crystal & system & functional & remark & result \\
\hline
theta-aluminium oxide & N-Si pair (N_O–Si_Al), charge +1, spin 1/2, on the Al site with 4 O at a mean 1.77 Å and the O site with 3 Al at a mean 1.79 Å, about C1 symmetry, nucleus: O with 3 Al at 1.77 to 1.88 Å, 2.58 Å from the atom with the most spin & HSE & - & PAW-sphere p spin population of the atom 0.056 electrons \\
Rh(cyclo[CCHCHCHCH])(CH2CHCHCH2) adsorbed on Rh(100) & - & r2SCAN+rVV10//rev-vdW-DF2 & the same calculation in rev-vdW-DF2 missed its lab check; an adsorbate's ring lies on the surface, and has nearly left its metal & formation energy relative to Rh(s), CH4(g) and H2(g) 7.46 eV \\
SiO2(101) (α-cristobalite, 4.9 single silanols/nm²) & band of the bend of OH bonded to Si (mixed with the Si-O stretch of OH bonded to Si; motion of the slab's own bonds; the 3rd highest in wavenumber of 3 such; one mode per cell) at the reacting site after the step O-H* + Mo(NtBu)2(NMe2)2 → O-Mo(NtBu)2(NMe2)* + HNMe2, 1.6 nm² per periodic cell & GGA-PBEsol & not checked against measurements; the product may have lower forms & infrared intensity I⊥ (per cell, field perpendicular to the surface plane) 51 km/mol \\
an adlayer of chd on Ir(100) & 1.19 nm² cell, chd: 1,3-cyclohexadiene & optB88-vdW//rev-vdW-DF2 & not checked against measurements; at best metastable in rev-vdW-DF2; a forced packing, past saturation & coverage-averaged adsorption energy at 4.2/nm², per adsorbate, negative when stable -1.31 eV; coverage-averaged adsorption energy at 5.0/nm², per adsorbate, negative when stable -0.52 eV \\
GeSe (amorphous) & reaction Ge-Ge + HF → Ge-F + H-Ge of one molecule with one Ge-Ge bond, for a typical Ge–Ge bond of 2.53 Å, with 2 Se and 2 Ge neighbors on the attacked atom and 2 Se and 2 Ge on the leaving atom, whose other bonds make angles of 95°, 108° and 139° with this bond & transition-state theory on r2SCAN+rVV10 & not checked against measurements; a learned potential made the glass; may be several orders of magnitude too high; no tunnelling or back reaction & log10 of the rate constant in s⁻¹ from the pre-reaction complex at 25 °C -16.8; log10 of the rate in s⁻¹, normalized per bond, at the equilibrium gas loading for 1 bar and 25 °C -19.2 \\
zinc(II) oxide & Na-vacancy pair (Na_Zn–Va_O), N↑ − N↓ equivalent to 0 μB at q = +1 and 1 μB at q = 0 & r²SCAN & one charge is never the lowest (negative U); one charge would lose its carrier to a band; from an extrapolated curve; such barriers missed their lab check, and real ones can be far lower & ΔEb for e⁻ capture (Marcus), initial charge state +1 0.33 eV; classical hole trapping barrier from configuration-coordinate potential energy curves, defect charge 0 before capture 0.02 eV; Eb (Marcus), hole capture, q = 0 0.05 eV \\
the aqueous cleavage of the W-O bond of WO2(OH)-OWO2OH (a cluster model of WO3) by F⁻ & 3 further explicit waters, etchant at 1 mol/L, an alternative to the lowest path found, a path on which the metal first binds the new group & DLPNO-CCSD(T)/CBS//B3LYP-D4 plus ωB97M-V/SMD solvation & this method missed its lab check; the metal has fewer neighbors than in many solids, so may react far more easily than its film; the metal may hold too few waters; ωB97M-V's barriers on metals are below measured ones; forms with a further bridge, which can be much lower, were left out & activation free energy at 25 °C (largest rise from the reactants or any earlier minimum) 48.1 kJ/mol \\
(2×1)-O phase on Mo(110), with half a monolayer of O in threefold hollow sites & one impact of a neutral 25 eV Xe atom, normal impact, aimed 0.1 Å from the top Mo atom, perpendicular distances of the path 1.77 Å to O 1.1 Å above the top and 1.78 Å to O 1.1 Å above the top, slab temperature 0 K, at the largest force on the projectile & PBEsol on r2SCAN geometries & not checked against measurements; one trajectory, not a mean & system potential energy measured from that of the unperturbed target and the free projectile 11.88 eV \\